{"formula": "NbPdGe", "sg": "#187", "xc": "SCAN+rVV10", "remark": "doubtful", "average v_F [10⁵ m/s]": 3.352}